We ran PBEsol on the solute element Ru at the (111)-oriented free surface of cubic copper (Fm-3m) (Ru adsorbed at a terrace fcc site, one atom every 7.6 Å along the step direction, unreconstructed stepped (332) surface with 11.7 Å wide terraces separated by close-packed, {111}-microfaceted B steps) (remark: not checked against measurements; on a coarse k-mesh) and found that its E − E(adatom at its most stable terrace site) is 0.04 eV.
We ran PBEsol on the solute In on the (0001) surface of Ru (P63/mmc) (unreconstructed, with the B step (close-packed, with a triangular microfacet), on the vicinal (01-19) surface with terraces 10.5 Å wide on average, between A and B steps in turn, one In per 8.1 Å of step, with In as an adatom on the terrace, in an fcc hollow) (remark: not checked against measurements; on a coarse k-mesh) and found that its E − E(adatom at its most stable terrace site) is 0.06 eV.